DFT results

Crystal & Symmetry & Case & Functional & Volume [Å³ per atom] \\
\hline
Cd$_2$SSe & P$\bar{4}$m2 & biaxially strained by -3% in the (001) plane & Stillinger-Weber (force field) & 25.3 \\